According to HSE06+D3(BJ), a near-interfacial H_i defect in the a-SiO2/single-layer MoS2 heterostructure (7.7 Å from interface 2 in a-SiO2, bonded to 1 O for q = +1 and to 1 Si for q = -1) (remark: one site in one model; one charge is only metastable; this method missed its lab check) has a transition level above valence band of monolayer MoS2 (+1/0) of 2.70 eV, a transition level below conduction band of monolayer MoS2 (+1/0) of -0.58 eV, a transition level above valence band of amorphous SiO2 (+1/0) of 5.44 eV and a transition level below conduction band of amorphous SiO2 (+1/0) of 2.04 eV. According to HSE06+D3(BJ), interstitial H near the interface of amorphous Al2O3 on monolayer MoS2 (0.3 Å into the monolayer MoS2 from interface 2, bonded to 1 O at charge +1, bonded to 1 S at charge -1) (remark: one site in one model; a metastable level; this method missed its lab check) has a transition level above valence band of monolayer MoS2 (0/-1) of 1.91 eV, a transition level below conduction band of monolayer MoS2 (0/-1) of 0.21 eV, a transition level above valence band of amorphous Al2O3 (0/-1) of 3.04 eV and a transition level below conduction band of amorphous Al2O3 (0/-1) of 2.40 eV. According to HISS, substitutional S on the O site near the interface of amorphous HfO2 on monolayer MoS2 (a-HfO2 side, 0.9 Å from interface 2, site with 3 Hf nearest neighbors) (remark: one site in one model; a nearby site is lower; a lower state of another sort isn't counted; includes a wider rearrangement of the stack; not converged with the cell's size; an unsure charge correction; the same calculation in HSE06 missed its lab check) has a transition level above valence band of monolayer MoS2 (+6/+2) of 1.59 eV.